Calculated properties

formula  case  theory  remark  result
interstitial H in a stack of monoclinic HfO2(010) between W(110) electrodes with 5.6 more O per nm²  1.3 Å from the electrode's outer plane at interface 1, 9.4×10¹³ per cm²  HSE06  one site in one model  number of electrons the electrode gains from the defect, from Bader analysis -0.48; net atomic charge of H from Bader analysis -0.50 e
reaction Mo(PhMe)2(g) + 7 HCHO(g) → Mo(s) + 7 C2H2(g) + 7 CO(g) + 8 H2(g)  -  ωB97M-V with measured sublimation enthalpies  this method missed its lab check  ΔH(298 K) of reaction 14.35 eV